DFT results

Q: What does PET-OMAD-S (machine-learned potential) give for Li4AsI in No. 139?
A: The elastic constant C44 is 6.01 GPa.

Task: estimate the LAK result for Ni6FeMn in No. 123 (+2% isotropic strain within the (001) plane).
Answer: total magnetic moment per atom 1.40 Bohr magnetons per atom